rev-vdW-DF2//r²SCAN+rVV10 gives Mo(CO)6 adsorbed on a full inhibitor layer of acetic acid (bound by AcOH + OH* → C2H3O2* + H2O; 3.4 per nm²) on amorphous SiO₂ surface with an OH density of 4.1 nm⁻² (1.45 nm² cell) (remark: not checked against measurements; one patch of a glass that a learned potential made; the slab has a lower form) a molecular adsorption energy (negative if bound) of -0.55 eV.